crystal; system; method; result
first saddle point on the reaction path for Si–Ge bond rupture by HF in water-solvated Si(SiH3)2(OH)-GeH3 (cluster model for SiGe); "3 further explicit waters, etchant at 1 mol/L, associative path; at this point: Si-F forms and 2 H transfers"; B3LYP-D4/C-PCM; "r(Si–Ge_leaving) 2.518 Å; magnitude of the imaginary wavenumber 266 1/cm; length of the forming Si–F bond 1.901 Å; angle between the forming bond and the leaving-group bond 174 degrees"
TS3 for Si–Ge cleavage by HF in the SiGe cluster model SiH(OH)2-GeH3 in aqueous solution; "3 further explicit waters, etchant at 1 mol/L, associative path; at this point: H transfer"; B3LYP-D4/C-PCM; "r(Si–Ge_leaving) 4.462 Å; magnitude of the imaginary wavenumber 368 1/cm"
second intermediate along the reaction coordinate for Si–Ge cleavage by OH⁻ in water (SiGe modeled as a SiH2(GeH3)-GeH3 cluster); "3 further explicit waters, etchant at 1 mol/L, associative path; at this point: with the bond broken and a new group on the center"; B3LYP-D4/C-PCM; "r(Si–Ge_leaving) 4.155 Å; silicon–oxygen distance in the new bond 1.663 Å; angle subtended at the central atom by the added group and the leaving group 90 degrees"
first transition state for hydrolysis of the Si-Ge bond of the SiGe cluster model Si(GeH3)2F-GeH3 in aqueous solution; "3 further explicit waters, in pure water, associative path; at this point: Si-O forms and 2 H transfers"; B3LYP-D4/C-PCM; "r(Si–Ge_leaving) 2.400 Å; magnitude of the imaginary wavenumber 412 1/cm; length of the forming Si–O bond 1.901 Å; angle between the forming bond and the leaving-group bond 90 degrees"
first transition state in the aqueous oxidation of the Si-Ge bond of Si(GeH3)(OH)2-GeH3 (a cluster model of SiGe) by peracetic acid with HF; "3 further explicit waters, etchant at 1 mol/L, its parts already together, multistep oxidation; at this point: Si-O forms and H transfer"; B3LYP-D4/C-PCM; "r(Si–Ge_leaving) 2.397 Å; magnitude of the imaginary wavenumber 140 1/cm; length of the forming Si–O bond 2.224 Å; angle between the forming bond and the leaving-group bond 85 degrees"
first transition state in the aqueous oxidation of the Si-Ge bond of SiH-Ge at a corner of a ten-atom cage cut from silicon and capped with H, as on a (111) face, with Si elsewhere (a cluster model of SiGe) by H2O2; "3 further explicit waters, etchant at 1 mol/L, multistep oxidation; at this point: Si-O forms and 2 H transfers"; B3LYP-D4/C-PCM; "r(Si–Ge_leaving) 2.569 Å; magnitude of the imaginary wavenumber 510 1/cm; length of the forming Si–O bond 1.963 Å; angle between the forming bond and the leaving-group bond 176 degrees"
the second transition state in the aqueous oxidation of the Si-Ge bond of SiH(GeH3)(SiH3)-GeH3 (a cluster model of SiGe) by HO2⁻; "3 further explicit waters, etchant at 1 mol/L, multistep oxidation; at this point: Ge-O forms, Si-Ge breaks and O-O breaks"; B3LYP-D4/C-PCM; "r(Si–Ge_leaving) 2.584 Å; magnitude of the imaginary wavenumber 322 1/cm"
gaseous Si(GeH3)(NMe2)3; -; PBE0-D3(BJ); "d_Si-Ge (central atom-ligand bond) 2.390 Å; d_Si-N (central atom-ligand bond) 1.717 Å; IAO atomic charge at the Si centre 1.21 e; atoms-in-molecules (AIM) charge of the central Si atom 2.71 e"
second transition state in the aqueous oxidation of the Si-Ge bond of SiHF2-GeH3 (a cluster model of SiGe) by peracetic acid; "3 further explicit waters, etchant at 1 mol/L, multistep oxidation; at this point: Ge-O forms, Si-Ge breaks, O-O breaks and H transfer"; B3LYP-D4/C-PCM; "r(Si–Ge_leaving) 2.486 Å; magnitude of the imaginary wavenumber 387 1/cm"
the second intermediate in the aqueous cleavage of the Si-Ge bond of Si(GeH3)(OH)2-GeH3 (a cluster model of SiGe) by HF with H3O⁺; "3 further explicit waters, etchant at 1 mol/L, its parts already together, associative path; at this point: with the bond broken and a new group on the center"; B3LYP-D4/C-PCM; "r(Si–Ge_leaving) 4.209 Å; silicon–fluorine distance in the new bond 1.621 Å; angle subtended at the central atom by the added group and the leaving group 83 degrees"
first intermediate in the aqueous cleavage of the Si-Ge bond of Si(GeH3)(OH)2-GeH3 (a cluster model of SiGe) by HF with HCl; "3 further explicit waters, etchant at 1 mol/L, its parts already together, associative path; at this point: adduct"; B3LYP-D4/C-PCM; "r(Si–Ge_leaving) 2.522 Å; silicon–fluorine distance in the new bond 1.759 Å; angle subtended at the central atom by the added group and the leaving group 180 degrees"
the third transition state in the aqueous cleavage of the Si-Ge bond of SiH2(GeH3)-GeH3 (a cluster model of SiGe) by HF with acetic acid; "3 further explicit waters, etchant at 1 mol/L, its parts already together, associative path; at this point: H transfer"; B3LYP-D4/C-PCM; "r(Si–Ge_leaving) 3.618 Å; magnitude of the imaginary wavenumber 691 1/cm"
first intermediate in the aqueous cleavage of the Si-Ge bond of Si(GeH3)(OH)2-GeH3 (a cluster model of SiGe) by F⁻; "3 further explicit waters, etchant at 1 mol/L, associative path; at this point: adduct"; B3LYP-D4/C-PCM; "r(Si–Ge_leaving) 2.501 Å; silicon–fluorine distance in the new bond 1.789 Å; angle subtended at the central atom by the added group and the leaving group 177 degrees"
second intermediate along the reaction coordinate for Si–Ge cleavage by OH⁻ in water (SiGe modeled as a Si(GeH3)(OH)2-GeH3 cluster); "3 further explicit waters, etchant at 1 mol/L, associative path; at this point: with the bond broken and a new group on the center"; B3LYP-D4/C-PCM; r(Si–Ge_leaving) 4.137 Å
the first transition state in the aqueous oxidation of the Si-Ge bond of SiH2(OH)-Ge(GeH3)3 (a cluster model of SiGe) by H2O2; "3 further explicit waters, etchant at 1 mol/L, multistep oxidation; at this point: Si-O forms and 2 H transfers"; B3LYP-D4/C-PCM; "r(Si–Ge_leaving) 2.444 Å; magnitude of the imaginary wavenumber 564 1/cm; length of the forming Si–O bond 1.905 Å; angle between the forming bond and the leaving-group bond 82 degrees"
the first intermediate in the aqueous cleavage of the Si-Ge bond of SiH3-GeH3 (a cluster model of SiGe) by OH⁻; "3 further explicit waters, etchant at 1 mol/L, associative path; at this point: adduct"; B3LYP-D4/C-PCM; "r(Si–Ge_leaving) 2.667 Å; silicon–oxygen distance in the new bond 1.810 Å; angle subtended at the central atom by the added group and the leaving group 177 degrees"
intermediate in the aqueous oxidation of the Si-Ge bond of SiH-Ge at a corner of a ten-atom cage cut from silicon and capped with H, as on a (111) face, with Si elsewhere (a cluster model of SiGe) by HO2⁻; "3 further explicit waters, etchant at 1 mol/L, multistep oxidation; at this point: adduct"; B3LYP-D4/C-PCM; "r(Si–Ge_leaving) 2.868 Å; silicon–oxygen distance in the new bond 1.797 Å; angle subtended at the central atom by the added group and the leaving group 175 degrees"
second transition state (TS2) on the pathway in which HF2⁻ attacks Si(GeH3)2(OH)-GeH3 (a cluster representing SiGe) in water and breaks its Si–Ge bond; "3 further explicit waters, etchant at 1 mol/L, associative path; at this point: Si-Ge breaks"; B3LYP-D4/C-PCM; "r(Si–Ge_leaving) 3.543 Å; magnitude of the imaginary wavenumber 46 1/cm"
second transition state of water attack on the SiGe model cluster SiH(GeH3)F-GeH3 in aqueous solution (Si–Ge cleavage pathway); "3 further explicit waters, in pure water, associative path; at this point: Si-Ge breaks"; B3LYP-D4/C-PCM; "r(Si–Ge_leaving) 3.473 Å; magnitude of the imaginary wavenumber 62 1/cm"
second transition state in the aqueous oxidation of the Si-Ge bond of Si(GeH3)3-GeH3 (a cluster model of SiGe) by H2O2; "3 further explicit waters, etchant at 1 mol/L, multistep oxidation; at this point: Ge-O forms, Si-Ge breaks and O-O breaks"; B3LYP-D4/C-PCM; "r(Si–Ge_leaving) 2.464 Å; magnitude of the imaginary wavenumber 398 1/cm"
second intermediate in the aqueous cleavage of the Si-Ge bond of SiH2(OH)-Ge(SiH3)3 (a cluster model of SiGe) by F⁻; "3 further explicit waters, etchant at 1 mol/L, associative path; at this point: with the bond broken and a new group on the center"; B3LYP-D4/C-PCM; "r(Si–Ge_leaving) 4.386 Å; silicon–fluorine distance in the new bond 1.631 Å; angle subtended at the central atom by the added group and the leaving group 134 degrees"
the third transition state in the aqueous cleavage of the Si-Ge bond of SiH2F-GeH3 (a cluster model of SiGe) by HF2⁻; "3 further explicit waters, etchant at 1 mol/L, associative path; at this point: Si-F forms and H transfer"; B3LYP-D4/C-PCM; "r(Si–Ge_leaving) 4.342 Å; magnitude of the imaginary wavenumber 67 1/cm; length of the forming Si–F bond 2.429 Å; angle between the forming bond and the leaving-group bond 86 degrees"
third transition state in the aqueous cleavage of the Si-Ge bond of Si(GeH3)(OH)2-GeH3 (a cluster model of SiGe) by HF2⁻ with NH4⁺; "3 further explicit waters, etchant at 1 mol/L, its parts already together, associative path; at this point: 3 H transfers"; B3LYP-D4/C-PCM; "r(Si–Ge_leaving) 4.081 Å; magnitude of the imaginary wavenumber 1322 1/cm"
the second transition state in the aqueous oxidation of the Si-Ge bond of Si(GeH3)(OH)2-GeH3 (a cluster model of SiGe) by peracetic acid; "3 further explicit waters, etchant at 1 mol/L, multistep oxidation; at this point: Ge-O forms, Si-Ge breaks and O-O breaks"; B3LYP-D4/C-PCM; "r(Si–Ge_leaving) 2.471 Å; magnitude of the imaginary wavenumber 202 1/cm"
the transition state in the aqueous oxidation of the Si-Ge bond of SiH2(GeH3)-GeH3 (a cluster model of SiGe) by peracetic acid; "3 further explicit waters, etchant at 1 mol/L, one-step oxidation; at this point: Si-O forms, Ge-O forms, Si-Ge breaks, O-O breaks and H transfer"; B3LYP-D4/C-PCM; "r(Si–Ge_leaving) 2.489 Å; magnitude of the imaginary wavenumber 514 1/cm; length of the forming Si–O bond 1.856 Å; angle between the forming bond and the leaving-group bond 73 degrees"
second transition state in the aqueous cleavage of the Si-Ge bond of Si(OSiH3)2(GeH3)-GeH3 (a cluster model of SiGe under its native oxide) by F⁻; "3 further explicit waters, etchant at 1 mol/L, associative path; at this point: Si-Ge breaks"; B3LYP-D4/C-PCM; "r(Si–Ge_leaving) 3.026 Å; magnitude of the imaginary wavenumber 69 1/cm"
intermediate in the aqueous oxidation of the Si-Ge bond of Si(GeH3)(OH)2-GeH3 (a cluster model of SiGe) by H2O2 with H3O⁺; "3 further explicit waters, etchant at 1 mol/L, its parts already together, multistep oxidation; at this point: adduct"; B3LYP-D4/C-PCM; r(Si–Ge_leaving) 2.402 Å
second intermediate along the reaction coordinate for Si–Ge cleavage by HF2⁻ in water (SiGe modeled as a SiHF2-GeH3 cluster); "3 further explicit waters, etchant at 1 mol/L, associative path; at this point: adduct"; B3LYP-D4/C-PCM; r(Si–Ge_leaving) 2.472 Å
the third transition state in the aqueous cleavage of the Si-Ge bond of Si(GeH3)(OH)2-GeH3 (a cluster model of SiGe) by water (helped by H3PO4); "3 further explicit waters, etchant at 1 mol/L, associative path; at this point: 2 H transfers"; B3LYP-D4/C-PCM; "r(Si–Ge_leaving) 4.236 Å; magnitude of the imaginary wavenumber 1159 1/cm"
second intermediate along the reaction coordinate for Si–Ge cleavage by OH⁻ in water (SiGe modeled as a SiH(GeH3)2-GeH3 cluster); "3 further explicit waters, etchant at 1 mol/L, associative path; at this point: with the bond broken and a new group on the center"; B3LYP-D4/C-PCM; "r(Si–Ge_leaving) 4.140 Å; silicon–oxygen distance in the new bond 1.676 Å; angle subtended at the central atom by the added group and the leaving group 48 degrees"
aqueous species SiH(GeH3)F–GeH3; before any attack on the bond shown by the dash; B3LYP-D4/C-PCM; r(Si–Ge_leaving) 2.393 Å
first transition state in the aqueous oxidation of the Si-Ge bond of SiH-Ge at a corner of a ten-atom cage cut from silicon and capped with H, as on a (111) face, with Si elsewhere (a cluster model of SiGe) by HO2⁻; "3 further explicit waters, etchant at 1 mol/L, multistep oxidation; at this point: Si-O forms"; B3LYP-D4/C-PCM; "r(Si–Ge_leaving) 2.391 Å; magnitude of the imaginary wavenumber 86 1/cm; length of the forming Si–O bond 2.469 Å; angle between the forming bond and the leaving-group bond 84 degrees"